Calculated properties

formula	space group	system	theory	work function Φ [eV]
SmFe2Si2	I4/mmm	(105) surface, no spin	PBEsol	3.63